Computed values

When the reaction Ru(C2H5)Cp(CO)2* → Ru(cyclo[CCHCHCHCH])(C2H5)(CO)2* + H* on Ru(0001) precovered with 10.1 H per nm² (periodic surface cell of 1.59 square nanometres) is calculated with rev-vdW-DF2 (remark: this method missed its lab check on clean surfaces' barriers; the search may have missed a lower arrangement of the layer), the barrier height from the adsorbed reactant to the transition state is 0.41 eV, the transition-state energy referenced to the vapor-phase reactant is -2.05 eV and the E$_{TS}$(covered) − E$_{TS}$(clean), both relative to the gas phase is 0.57 eV.

We ran r²SCAN+rVV10//rev-vdW-DF2 on dissociation of adsorbed SiClOH into SiOH* and Cl* on Si-terminated t-MoSi$_2$(112) (tetragonal) (remark: the same calculation in rev-vdW-DF2 missed its lab check) and found that its barrier height from the adsorbed reactant to the transition state is 0.42 eV.

We ran rev-vdW-DF2 on the reaction Mo((CH3)3CN)(N(CH3)2)* → Mo((CH3)3CN)* + N(CH3)2* on Mo(110) (remark: this method missed its lab check) and found that its barrier height from the adsorbed reactant to the transition state is 0.71 eV.

When HCl* + * → Cl* + H* on Al/Rh-terminated RhAl(110), with * a surface site is calculated with r²SCAN+rVV10//rev-vdW-DF2 (remark: the same calculation in rev-vdW-DF2 missed its lab check; the top lies below the separated reactants or products), the barrier height from the adsorbed reactant to the transition state is -0.02 eV and the transition-state energy referenced to the vapor-phase reactant is -0.28 eV.

We ran r²SCAN+rVV10//rev-vdW-DF2 on the reaction cyclo[CH2CH2CH2CH2CH]* → cyclo[CH2CH2CH2CHCH]* + H* on Al/Ni-terminated NiAl(110) (remark: the same calculation in rev-vdW-DF2 missed its lab check) and found that its barrier height from the adsorbed reactant to the transition state is 0.49 eV.

When the reaction Rh(acac)(cod)* → Rh(CH3C(O)CHC(CH2)O)(cod)* + H* on Rh(111) precovered with 1.3 acac per nm² (1.57 nm² cell, acac: acetylacetonate, cod: 1,5-cyclooctadiene) is calculated with r²SCAN+rVV10//rev-vdW-DF2 (remark: the same calculation in rev-vdW-DF2 missed its lab check on clean surfaces' barriers; the slab's lower magnetic state isn't used), the barrier height from the adsorbed reactant to the transition state is 0.47 eV and the E$_{TS}$(covered) − E$_{TS}$(clean), both relative to the gas phase is 0.41 eV.

We ran r²SCAN+rVV10//rev-vdW-DF2 on SiF$_2$CH$_3$* → CH$_3$* + SiF$_2$* on TiSi$_2$(021) (C49, Si-term., a < c < b) (remark: the same calculation in rev-vdW-DF2 missed its lab check) and found that its barrier height from the adsorbed reactant to the transition state is 1.29 eV.

When CH$_3$CHC(O)CHCHCHCH* → CH$_2$CHC(O)CHCHCHCH* + H* on Ni(111) is calculated with RPBE//rev-vdW-DF2 (remark: close to its periodic image, so may depend on the cell's size), the barrier height from the adsorbed reactant to the transition state is 0.76 eV.

When the reaction CHCHCHCC* → CHCHCH* + C2* on Si-terminated PtSi(011) (axes b < a < c) is calculated with RPBE//rev-vdW-DF2 (remark: the surface itself rearranges), the barrier height from the adsorbed reactant to the transition state is 2.22 eV.

When the elementary step cyclo[CH$_2$CH$_2$CH$_2$CH$_2$CHCH]* → cyclo[CH$_2$CH$_2$CH$_2$CHCHCH]* + H* on the Ir(111) surface is calculated with r²SCAN+rVV10//rev-vdW-DF2 (remark: the same calculation in rev-vdW-DF2 missed its lab check), the barrier height from the adsorbed reactant to the transition state is 0.29 eV and the transition-state energy referenced to the vapor-phase reactant is -1.42 eV.